## tetragonal Ag<sub>3</sub>Zn<sub>12</sub>Ga (P4/mmm, #123)
r2SCAN results
nearest neighbours (Ag–Zn): 2.75 Å
nearest neighbours (Zn–Ga): 2.75 Å
nearest neighbours (Zn–Zn): 2.75 Å